Calculated properties

Ba5InGa5 in #187 / r2SCAN / permittivity at 633 nm (ε1): 0.80 / permittivity at 633 nm (ε2): 19
CeZn11 in #141 / r2SCAN / density: 7.63 g/cm³ [expt.: density 7.32 g/cm³ (BaCd11 type, X-ray density, X-ray powder diffraction)]
KCu2TaSe4 in #40 / r2SCAN+rVV10 / gap slope with pressure: -37.0 meV/GPa / calculated gap slope with log volume: 0.97 eV / calculated least direct gap slope with log volume: 0.79 eV / hydrostatic bulk modulus: 26.3 GPa
Y3Zr2N4 in #164 / HSE06 / calculated band gap: 0.00 eV
Y2Ga2GeSi in Amm2 / r2SCAN / resistivity times mean free path along worst axis: 28.7 ×10⁻¹⁶ Ω m²
AgMgBr3 in #162 / r2SCAN+rVV10 / mean electron effective mass: 0.34 electron masses
Ba2MgAl7 in #115 / r2SCAN / elastic constant (C11): 91.4 GPa / elastic constant (C12): 26.4 GPa / elastic constant (C13): 31.1 GPa / elastic constant (C33): 100 GPa / elastic constant (C44): 46.5 GPa / elastic constant (C66): 38.4 GPa
BaLaMnTe4 in P21/m / r2SCAN+rVV10 / volume: 33.9 Å³ per atom
TiNi14Zn in #123 / r2SCAN / mean Bader charge (Ti): 1.42 e / mean Bader charge (Ni): -0.13 e / mean Bader charge (Zn): 0.35 e
RbCu2P2S6 in #2 / HSE06 / calculated least direct gap: 0.61 eV
Ca2CoPtN in P4/mmm / r2SCAN / sizes of spin moments (with spin-orbit coupling, Co): 1.40 μB
Ag2Mo3OSe6 in #189 / r2SCAN / states at the Fermi level per eV per atom of its element (Ag 4d): 0.004 / states at the Fermi level per eV per atom of its element (Mo 4d): 0.15 / states at the Fermi level per eV per atom of its element (O 2p): 0.079 / states at the Fermi level per eV per atom of its element (Se 4p): 0.052
Mg4Au5Ga in #123 / r2SCAN / electrons per atom (filled shells, Au 5d): 9.8 / band centre from the Fermi level (filled shells, Au 5d): -5.08 eV / electrons per atom (filled shells, Ga 4s): 1.5 / band centre from the Fermi level (filled shells, Ga 4s): -5.98 eV / electrons per atom (filled shells, Ga 4p): 2.4 / band centre from the Fermi level (filled shells, Ga 4p): -4.28 eV
Si2BP in #122 / r2SCAN / mean electron effective mass: 0.32 electron masses
Ca2CoC in #122 / HSE06 / calculated band gap: 0.31 eV
CaFeAmO4 in #36 / r2SCAN+U / electron mass (along c): 6.2 m_e / electron mass (along a): 7.1 m_e / electron mass (along b): 9.7 m_e
KInW2O8 in #164 / r2SCAN / gap slope with pressure: 29.4 meV/GPa / calculated gap slope with log volume: -0.94 eV / calculated least direct gap slope with log volume: -1.18 eV / hydrostatic bulk modulus: 32.2 GPa
Ba4CrAs4 in #137 / HSE06 / calculated least direct gap: 0.85 eV
Rh3In2Se2 in #166 / r2SCAN / states at the Fermi level per eV per atom of its element (Rh 4d): 0.59 / states at the Fermi level per eV per atom of its element (In 5s): 0.16 / states at the Fermi level per eV per atom of its element (In 5p): 0.31 / states at the Fermi level per eV per atom of its element (Se 4p): 0.23
KNa2NpF6 in #146 / r2SCAN / hole mass (along c): 46 m_e
CaRh2Sn in Fm-3m / r2SCAN (remark: metallic, and in good metals electrons carry most of the heat) / bulk over shear modulus: 2.24 / longitudinal sound speed: 4.91 km/s / transverse sound speed: 2.60 km/s / mean sound speed: 2.90 km/s / Debye temperature: 333 K / minimum lattice thermal conductivity: 0.83 W/(m K)
K2MnVBr6 in P21/c / r2SCAN+U+rVV10 / nearest neighbours (V–Br): 2.66 Å / nearest neighbours (Mn–Br): 2.68 Å / nearest neighbours (K–Br): 3.23 Å
Y3Ag4AlS8 in C2/m / r2SCAN+rVV10 / mean Bader charge (Ag): 0.48 e / mean Bader charge (Y): 2.02 e / mean Bader charge (Al): 2.30 e / mean Bader charge (S): -1.28 e
FrPuO4 in #123 / r2SCAN+U / energy above hull: 26 meV/atom / density: 7.75 g/cm³